[r2SCAN-D4/SMD//B3LYP-D4] Si–C bond cleavage by HF in the low-k organosilicate cluster model SiF3-CH3 in aqueous solution, no further explicit waters, etchant at 1 mol/L, direct path with no adduct (remark: this method missed its lab check; the change with temperature is unreliable): decadic logarithm of the Eyring–Polanyi rate per bond in s⁻¹ at 80 °C with etchant at 1 mol dm⁻³ = -10.4